Within SCAN, ordered Sn0.5Ge0.5MoO4 (space group No. 44) (remark: not the ground state; doubtful: it includes the strain energy of another functional's geometry) is found to have a mixing energy relative to SnMoO4 and GeMoO4 in the I41md structure of 6.585 meV/atom.